First-principles data

* bixbyite In2O3, O-site Br, charge +2, spin 1/2, about C1 symmetry, nucleus: In with 6 O at 2.08 to 2.30 Å, 2.3 Å from the atom with the most spin: r2SCAN on HSE06 geometries e²Qq/h of ¹¹⁵In 146 MHz, ∫(ρ↑ − ρ↓) dV over the atom's Voronoi cell 0.000 electrons